YIr2Si2 in I4/mmm was studied in r2SCAN+rVV10, where its total solar absorptance of a smooth, flat surface equals 47 %, its Ep,mid/Ep,max of the three principal plasma energies equals 0.70 and its average C_abs/V of a small sphere in water (λ = 400–700 nm) equals 17.8 μm² per μm³. LiZn2Ge in Fm-3m was studied in DFT-r2SCAN, where its total solar absorptance of a smooth, flat surface equals 25 %, its quasi-static Q_LSPR (−ε1/ε2) at 250 nm equals 2.29, its optical reflectivity at a wavelength of 250 nm equals 78 % and its daylight transmittance at a film thickness of 10 nm equals 9 %. Within DFT-r2SCAN, Nb4N5 in I4/m is found to have a total solar absorptance of a smooth, flat surface of 39 % and a daylight transmittance at a film thickness of 200 nm of 0.0 %. Within DFT-r2SCAN, Pd5TlAs in P4/mmm is found to have a total solar absorptance of a smooth, flat surface of 37 %, a quasi-static Q_LSPR (−ε1/ε2) at 633 nm of 0.27, an optical reflectivity at a wavelength of 633 nm of 64 % and a daylight transmittance at a film thickness of 10 nm of 21 %. Li4PdPt in P6/mmm was studied in DFT-r2SCAN, where its total solar absorptance of a smooth, flat surface equals 40 %, its quasi-static Q_LSPR (−ε1/ε2) at 633 nm equals 0.00, its optical reflectivity at a wavelength of 633 nm equals 56 % and its daylight transmittance at a film thickness of 10 nm equals 27 %. VWP2 in P-3m1 was studied in DFT-r2SCAN, where its total solar absorptance of a smooth, flat surface equals 44 %, its quasi-static Q_LSPR (−ε1/ε2) at 633 nm equals 0.00 and its optical reflectivity at a wavelength of 633 nm equals 53 %.